Calculated properties

Formula, Space group, Functional, Remark, ΔH_f [eV per atom]
Zn₂HgSSe₂, "Cmc2₁, orthorhombic", HSE06 hybrid DFT, -, -0.67
Hf₃Ni₄Zn₂, "C2/m, monoclinic", HSE06 hybrid DFT, -, -0.36
Sn₃Te₄, "P2₁/c, monoclinic", r2SCAN meta-GGA, doubtful: it includes the strain energy of another functional's geometry, -0.15
ordered In₀.₄Ga₀.₆P, "Cm, monoclinic", vdW-DF2, -, -0.32
As₃Se₃O, "P6₃/m, hexagonal", GGA-PBEsol, -, -0.24
CO2, Cc, HSE06 hybrid DFT, doubtful: it includes the strain energy of another functional's geometry, -0.88
Pb₃Hg₂S₄Se, "I4̄m2, tetragonal", r2SCAN meta-GGA, -, -0.33
C8H6O2, P21/c, optB88-vdW, doubtful: it includes the strain energy of another functional's geometry, -0.17
Cu2AuTe6, P-31m, DFT-LDA, -, -0.07
CoPt₇, "Fm3̄m, cubic", r²SCAN+rVV10, -, -0.08
ordered BaI₁.₅Br₀.₅, "P3̄m1, trigonal", SevenNet-0 (machine-learned potential), -, -1.95
MgPb₄S₅, "R3̄m, rhombohedral", GGA-PBEsol, -, -0.70